orthorhombic ordered Co$_2$WSi$_{1.5}$Ge$_{0.5}$ [Amm2] by DFT (r2SCAN) → shear sound speed (polycrystalline) 2.822 km s⁻¹, Debye temperature from elastic constants 407.6 K
monoclinic ordered CsRhSe$_{1.5}$S$_{0.5}$ [Cm] by MACE-MPA-0 (machine-learned potential) → shear sound speed (polycrystalline) 2.022 km s⁻¹, Debye temperature from elastic constants 228.5 K